Calculated properties

Calculations on H_i in amorphous InGaZnO$_{4}$ (168-atom sample no. 1, Fermi level at the conduction band minimum, against ½H2) with DFT-r2SCAN (remark: a learned potential made the glass; the activation energy is too high, to judge by measurements) yield a lowest formation energy plus long-range migration barrier (charge +1) of 0.16 eV.